Calculated properties

LAK on r2SCAN geometries predicts that an O atom (bonded to 3 In and 1 Ga; 3.67 Å from the defect) at two interstitial H from a split H2 (charge 0; as one H on metal and a hydroxyl; the metals nearest to either H are In at 1.7 Å, Ga at 2.5 Å, In at 2.7 Å, In at 2.8 Å and In at 3.0 Å) in amorphous oxide of In and Ga in the atomic ratio 2:1 (remark: such values missed their lab check; a learned potential made the glass) has a NQCC C_Q for ¹⁷O of 2.03 MHz. LAK on r2SCAN geometries gives an O atom (bonded to 3 In; 3.78 Å from the defect) at interstitial H (charge -1; as a hydroxyl; nearest metals In at 2.6 Å, In at 2.8 Å, In at 2.8 Å, In at 2.8 Å and In at 2.8 Å) in amorphous oxide of In and Zn in the atomic ratio 5:1 (remark: such values missed their lab check; a learned potential made the glass; it may ionize in a larger cell; metals trap two of the electrons, and in HSE06 such forms are almost never as stable as charge +1; includes a lasting rearrangement of the glass) a NQCC C_Q for ¹⁷O of 4.52 MHz.